{"formula": "BaIr2Cd", "sg": "R-3m", "xc": "PBEsol", "average DOS within approximately ±0.2 eV of the Fermi level [states/eV per atom]": 0.672, "modulus of rigidity (Hill average) [GPa]": 31.95, "Young's modulus (Voigt–Reuss–Hill average) [GPa]": 85.49, "C11 [GPa]": 238.8, "C12 [GPa]": 108.8, "C13 [GPa]": 17.25}
{"formula": "BaLaNb2O6", "sg": "P4/mmm", "xc": "HSE06", "average DOS within approximately ±0.2 eV of the Fermi level [states/eV per atom]": 0.295}
{"formula": "Ti3N", "sg": "P6322", "xc": "HSE06", "average DOS within approximately ±0.2 eV of the Fermi level [states/eV per atom]": 0.229, "modulus of rigidity (Hill average) [GPa]": 84.45, "Young's modulus (Voigt–Reuss–Hill average) [GPa]": 219.3, "C11 [GPa]": 290.9, "C12 [GPa]": 143.7, "C13 [GPa]": 100.7}
{"formula": "Ag3AsSe4", "sg": "P-43m", "xc": "HSE06", "average DOS within approximately ±0.2 eV of the Fermi level [states/eV per atom]": 0.222}
{"formula": "SrNiSi", "sg": "P4/nmm", "xc": "BEEF-vdW", "average DOS within approximately ±0.2 eV of the Fermi level [states/eV per atom]": 0.661}
{"formula": "NbTa3Si2", "sg": "Fmm2", "xc": "BEEF-vdW", "average DOS within approximately ±0.2 eV of the Fermi level [states/eV per atom]": 0.599}
{"formula": "Hf2ZrGa3", "sg": "Cmmm", "case": "+2.25% biaxial strain parallel to (001)", "xc": "WC", "average DOS within approximately ±0.2 eV of the Fermi level [states/eV per atom]": 0.710, "total energy per atom referenced to zero strain [meV atom⁻¹]": 10.67, "average in-plane stress (σ_xx + σ_yy)/2 (tensile > 0) [GPa]": 4.050}
{"formula": "YNiMnZn", "sg": "R3m", "xc": "MS2", "average DOS within approximately ±0.2 eV of the Fermi level [states/eV per atom]": 0.625, "Fermi velocity averaged over the Fermi surface [10⁵ m/s]": 3.322, "DOS spin polarization near E_F [%]": -13.78, "max. atomic spin moment m_s [Bohr magnetons]": 3.656}
{"formula": "Ti4IrAu", "sg": "P4/mmm", "xc": "LDA", "remark": "doubtful: the average over energy may be far from the value at the Fermi level itself, and can even change the other way", "average DOS within approximately ±0.2 eV of the Fermi level [states/eV per atom]": 0.497}
{"formula": "Mg5Y", "sg": "Cmmm", "case": "+1.2% shear strain between [001] and [100]", "xc": "revTPSS", "average DOS within approximately ±0.2 eV of the Fermi level [states/eV per atom]": 0.588, "total energy per atom referenced to zero strain [meV atom⁻¹]": 0.363, "tangential stress [GPa]": 0.408}
{"formula": "MgY3C", "sg": "Pm-3m", "xc": "HSE06", "average DOS within approximately ±0.2 eV of the Fermi level [states/eV per atom]": 0.940}
{"formula": "ordered TaAs0.5P0.5", "sg": "Pmc21", "case": "with the lattice vectors of Mo2AsP", "xc": "r2SCAN", "average DOS within approximately ±0.2 eV of the Fermi level [states/eV per atom]": 0.269}
{"formula": "CoMo3", "sg": "Immm", "case": "-0.5% uniaxial strain along [001]", "xc": "PBEsol", "average DOS within approximately ±0.2 eV of the Fermi level [states/eV per atom]": 1.082, "Fermi velocity averaged over the Fermi surface [10⁵ m/s]": 3.410, "DOS spin polarization near E_F [%]": -25.39, "max. atomic spin moment m_s [Bohr magnetons]": 1.047, "total energy per atom referenced to zero strain [meV atom⁻¹]": 0.277, "applied uniaxial stress (σ > 0 for tension) [GPa]": -1.071}
{"formula": "A15 V3Ge", "sg": "Pm-3n", "case": "+3.6% shear strain between [001] and [110]", "xc": "HSE06", "average DOS within approximately ±0.2 eV of the Fermi level [states/eV per atom]": 0.877, "total energy per atom referenced to zero strain [meV atom⁻¹]": 1.110, "tangential stress [GPa]": 1.712}
{"formula": "D022 VNi3", "sg": "I4/mmm", "xc": "r²SCAN-L", "average DOS within approximately ±0.2 eV of the Fermi level [states/eV per atom]": 0.672, "Fermi velocity averaged over the Fermi surface [10⁵ m/s]": 2.699}
{"formula": "Cu3Ni3Sn2", "sg": "Fmmm", "xc": "r2SCAN", "average DOS within approximately ±0.2 eV of the Fermi level [states/eV per atom]": 0.539}
{"formula": "BiAuF6", "sg": "Fm-3m", "xc": "WC", "remark": "doubtful: a missing or small moment may come from starting with too little spin, or none", "average DOS within approximately ±0.2 eV of the Fermi level [states/eV per atom]": 0.438}
{"formula": "ordered WGe0.2Si0.8", "sg": "P4/mmm", "xc": "r²SCAN+rVV10+SOC", "remark": "doubtful", "average DOS within approximately ±0.2 eV of the Fermi level [states/eV per atom]": 0.823}
{"formula": "Cu2AgZn", "sg": "P4/mmm", "xc": "PBEsol", "average DOS within approximately ±0.2 eV of the Fermi level [states/eV per atom]": 0.279, "Fermi velocity averaged over the Fermi surface [10⁵ m/s]": 10.43, "direction-averaged Drude plasma frequency [eV]": 8.740, "ħω_p,c [eV]": 8.341, "out-of-plane (c-axis) ρλ product [10⁻¹⁶ Ω m²]": 8.652}
{"formula": "Rb2MoCl4Br2", "sg": "I4/mmm", "xc": "PBEsol+SOC", "average DOS within approximately ±0.2 eV of the Fermi level [states/eV per atom]": 0.621, "max. atomic spin moment m_s [Bohr magnetons]": 1.629, "maximum on-site orbital magnetic moment (absolute value) [Bohr magnetons]": 0.147}
{"formula": "ordered SrCd2Al0.5In0.5Si", "sg": "C2", "case": "at 1 GPa", "xc": "HSE06", "average DOS within approximately ±0.2 eV of the Fermi level [states/eV per atom]": 0.189}
{"formula": "SrCa3Cu", "sg": "Pm-3m", "case": "on the lattice of SrCa3Pt", "xc": "HSE06", "remark": "doubtful", "average DOS within approximately ±0.2 eV of the Fermi level [states/eV per atom]": 1.158}
{"formula": "IrPdMg2", "sg": "Fm-3m", "xc": "HSE06", "average DOS within approximately ±0.2 eV of the Fermi level [states/eV per atom]": 0.282, "Fermi velocity averaged over the Fermi surface [10⁵ m/s]": 8.882}
{"formula": "Ta3Zr3CN2", "sg": "P3m1", "xc": "r²SCAN+SOC", "average DOS within approximately ±0.2 eV of the Fermi level [states/eV per atom]": 0.490}
{"formula": "Ta2Si (ditantalum silicide)", "sg": "I4/mcm", "case": "+1.2% strain applied along the [100] axis", "xc": "rSCAN", "average DOS within approximately ±0.2 eV of the Fermi level [states/eV per atom]": 0.506, "total energy per atom referenced to zero strain [meV atom⁻¹]": 1.621, "applied uniaxial stress (σ > 0 for tension) [GPa]": 2.844}
{"formula": "TaTiNb4Si4", "sg": "P4/m", "case": "+0.5% biaxial strain in the (001) plane", "xc": "TPSS", "average DOS within approximately ±0.2 eV of the Fermi level [states/eV per atom]": 0.554}
{"formula": "Mn2CoGa", "sg": "F-43m", "xc": "PBEsol", "remark": "doubtful", "average DOS within approximately ±0.2 eV of the Fermi level [states/eV per atom]": 0.296, "Fermi velocity averaged over the Fermi surface [10⁵ m/s]": 1.749, "DOS spin polarization near E_F [%]": 78.88, "max. atomic spin moment m_s [Bohr magnetons]": 2.585}
{"formula": "RuRh2Ga3", "sg": "P4/mmm", "xc": "PBEsol", "average DOS within approximately ±0.2 eV of the Fermi level [states/eV per atom]": 0.293, "modulus of rigidity (Hill average) [GPa]": 95.06, "Young's modulus (Voigt–Reuss–Hill average) [GPa]": 249.0, "C11 [GPa]": 342.3, "C12 [GPa]": 157.7, "C13 [GPa]": 154.1}
{"formula": "VTiCN", "sg": "R3m", "case": "at 2.5 GPa", "xc": "HSE06", "average DOS within approximately ±0.2 eV of the Fermi level [states/eV per atom]": 0.294, "Fermi velocity averaged over the Fermi surface [10⁵ m/s]": 5.771}
{"formula": "Mo2RhIr", "sg": "Pmmm", "xc": "r2SCAN", "remark": "doubtful", "average DOS within approximately ±0.2 eV of the Fermi level [states/eV per atom]": 0.449}
{"formula": "Ca3AuN", "sg": "Pm-3m", "case": "-1.2% strain applied along the [001] axis", "xc": "r²SCAN+SOC", "average DOS within approximately ±0.2 eV of the Fermi level [states/eV per atom]": 0.400, "total energy per atom referenced to zero strain [meV atom⁻¹]": 1.108, "applied uniaxial stress (σ > 0 for tension) [GPa]": -1.351}
{"formula": "VW2C2N", "sg": "Amm2", "case": "on the lattice of NbW2C2N", "xc": "r2SCAN", "average DOS within approximately ±0.2 eV of the Fermi level [states/eV per atom]": 0.123, "direction-averaged Drude plasma frequency [eV]": 1.906, "ρ_0λ averaged over transport directions [10⁻¹⁶ Ω m²]": 55.70}